Computed values

With GLLB-SC, we obtain for ordered MoSe0.5Te1.5 in No. 156 (+1.5% strain applied along the [11-20] axis) a calculated band gap of 0.8 eV.
With PBE+D3, we obtain for InAlAsSb in R3m (at 2 GPa) (remark: doubtful: the gap is so narrow that the bands may be crossed or inverted) a calculated band gap of 0.1 eV.
With PET-OMat-S (machine-learned potential), we obtain for Cu3NbS2Te2 in No. 35 a lowest optical phonon at the zone centre (negative if imaginary) of 38.49 cm⁻¹.
Calculations on Nb3Mo2CN4 in No. 38 with RPBE yield a volume of 11 Å³ per atom.